Simulation summary

Al_i at the 30° Shockley partial in elemental silicon in Fd-3m, #227 (Burgers vector 1/6⟨112⟩, line along ⟨110⟩, glide plane (111), core structure: glide set, with its core atoms paired along the line, one defect per 15.4 Å of line) was studied in r2SCAN (remark: this method missed its lab check), where its defect–dislocation interaction energy at defect charge q = +1, with attraction counted as positive equals 1.16 eV. The Si vacancy at the C core of the basal 30° Shockley partial in SiC in P63mc (4H polytype, Burgers vector 1/3⟨1-100⟩, line along ⟨11-20⟩, glide plane (0001), core structure: glide set, with its core atoms paired along the line, one defect per 12.3 Å of line) was studied in HSE06 on r²SCAN geometries (remark: the same calculation in r2SCAN missed its lab check in Si; a neighbour fills the vacancy at the core or in the bulk), where its segregation energy to the dislocation with E_F at VBM + 0.46 eV, sign chosen so that positive means attraction equals 1.64 eV and its segregation energy to the dislocation with E_F at VBM + 2.39 eV, sign chosen so that positive means attraction equals 3.17 eV. Mg_Ga at an (a+c)-type threading mixed dislocation in gallium mononitride in P63mc, #186 (b = (1/3)⟨11-23⟩, u = [0001], gliding on (1-100), lowest-energy core of those found, linear defect density 1/(10.4 Å)) was studied in r2SCAN (remark: this method missed its lab check in Si; may not be converged with the cell's size; an atom probe ranks the edge and mixed cores the other way; the clean core glided as it trapped holes), where its segregation energy to the dislocation with E_F at VBM + 0.5 eV, sign chosen so that positive means attraction equals 1.53 eV and its segregation energy to the dislocation with E_F at VBM + 1.99 eV, sign chosen so that positive means attraction equals 0.94 eV. Within RPBE on PBEsol geometries, Cr solute substituting for Cu at the 60° dislocation with Burgers vector 1/2⟨110⟩ in copper in Fm-3m, #225 (1/2⟨110⟩(111) slip system, dislocation line along ⟨110⟩, one defect every 7.6 Å along the dislocation) (remark: the same calculation in r2SCAN missed its lab check) is found to have a segregation energy to the dislocation, sign chosen so that positive means attraction of 0.14 eV. Within r²SCAN on PBEsol geometries, Si on Rh's site at the 1/2⟨110⟩ 60° dislocation in Rh in Fm-3m (Burgers vector 1/2⟨110⟩, line along ⟨110⟩, glide plane (111), one defect per 8.0 Å of line) (remark: this method missed its lab check in other metals) is found to have a segregation energy to the dislocation, sign chosen so that positive means attraction of 0.58 eV. Within RPBE on PBEsol geometries, Sn solute substituting for Mo at the edge dislocation with Burgers vector 1/2⟨111⟩ in molybdenum in Im-3m, #229 (1/2⟨111⟩(110) slip system, dislocation line along ⟨112⟩, one defect every 7.7 Å along the dislocation) (remark: the same calculation in r2SCAN missed its lab check in other metals) is found to have a segregation energy to the dislocation, sign chosen so that positive means attraction of 1.12 eV. As-core 30° Shockley partial with As on the Ga site, in gallium monoarsenide in F-43m, #216 (Burgers vector 1/6⟨112⟩, line along ⟨110⟩, glide plane (111), core structure: glide set, with its core atoms paired along the line, one defect per 16.0 Å of line) was studied in HSE06 on r²SCAN geometries (remark: the same calculation in r2SCAN missed its lab check in Si), where its segregation energy to the dislocation with E_F at VBM + 0.12 eV, sign chosen so that positive means attraction equals 0.02 eV and its segregation energy to the dislocation with E_F at VBM + 0.93 eV, sign chosen so that positive means attraction equals 1.23 eV.